DFT results

At the ωB97M-V/SMD//B3LYP-D4 level, the first intermediate in the aqueous cleavage of the Si-Sb bond of Si(OH)3-SbH2 (a cluster model of antimony-doped silicon) by HF (3 further explicit waters, etchant at 1 mol/L, associative path; at this point: adduct) shows a Si(central)–Sb(leaving) Wiberg index of 0.86, an intrinsic atomic orbital partial charge on the central silicon atom of 1.56 e, an IAO-derived partial atomic charge on the Sb being displaced of 0.06 e and a Wiberg bond index of the newly formed Si–F bond of 0.46.